Within r²SCAN on HSE06 geometries, a nitrogen vacancy adjacent to substitutional silicon on the boron site in c-BN (charge -1, spin 1/2, about C1 symmetry, nucleus: N with 4 B at 1.55 to 1.58 Å, 1.55 Å from the atom with the most spin) is found to have a net spin on the atom (in its Voronoi cell) of 0.036 electrons. gaseous InFI (name: fluoroiodoindium) was studied in binary-encounter-Bethe (BEB) theory on G0W0 levels//ωB97X-D3(BJ) (remark: not checked against measurements), where its total electron-impact ionization cross section at 10 eV equals 0.0995 Å², its total electron-impact ionization cross section at 12 eV equals 0.988 Å², its total electron-impact ionization cross section at 15 eV equals 2.63 Å², its total electron-impact ionization cross section at 20 eV equals 5.00 Å², its total electron-impact ionization cross section at 30 eV equals 7.90 Å² and its total electron-impact ionization cross section at 50 eV equals 10.2 Å². Within LAK on r²SCAN geometries, an O atom (bonded to 2 In and 2 Zn; 3.97 Å from the defect) at an O vacancy holding two H (charge 0; as two H on metals; the missing O was bonded to 3 In; nearest metals In at 1.9 Å, In at 2.3 Å, In at 2.4 Å, Zn at 3.2 Å and Zn at 3.3 Å) in amorphous indium zinc oxide with an atomic In:Zn ratio of 1:1 (remark: such values missed their lab check; a learned potential made the glass; includes a lasting rearrangement of the glass) is found to have a quadrupole coupling C_Q of ¹⁷O of 3.25 MHz. Within rev-vdW-DF2, the band of the Ru-C stretch of CH bonded to two C and Ru (mixed with the skeletal bend at C bonded to three C and Ru; skeletal bend at CH bonded to two C and Ru; 5 modes per cell) at the reacting site after the step Ru(EtCp)2 → C14H17Ru* + H* (Ru(EtCp)2 dissociates at a C-H bond of an ethyl's CH3) on Ir(111) surface with a (2×2) overlayer of O in fcc hollows at 0.25 ML coverage (1.0 nm² cell) (remark: such values missed their lab check in r2SCAN+rVV10; the product may have lower forms) is found to have a harmonic wavenumber (intensity-weighted mean) of 392 cm-1.